| Compound | System | Theory | Remark | σ<sub>DW</sub> (negative if stripe domains are more stable) [meV/Å] | DW width, steepest-gradient estimate between rows [Å] | Maximum polar displacement between domain walls normalized to the single-domain value |
|---|---|---|---|---|---|---|
| charge-neutral 180° DW in monolayer SnS-type GeS | at -2% strain along the armchair axis with the other axis held, started on a row with an upper metal, two walls per 10 cells | DFT (LDA) | not checked against measurements; the wall may be at a saddle, and functionals differ widely | 40.55 | 9.0 | 0.94 |